First-principles data

[HSE06] wurtzite CdS in P63mc, Gd on Cd's site: shortest Gd–S bond length, q = +1 = 2.64 Å, Δr(Gd) from the lattice site, q = +1 = 0.08 Å